Calculated properties

According to PBEsol on HSE06 geometries, B on N's site in h-BN (P63/mmc) (at the measured lattice, charge -1, spin 1/2, about C3v symmetry, nucleus: B with 3 B at 1.57 Å, part of the defect and with the most spin) has an isotropic ¹¹B hyperfine coupling constant of 29.6 MHz, an axial part b of the boron-11 hyperfine tensor (where A∥ = a + 2b) of 22.0 MHz, an e²qQ/h for ¹¹B of 4.62 MHz and an atomic spin population (Voronoi partitioning) of 0.394 electrons.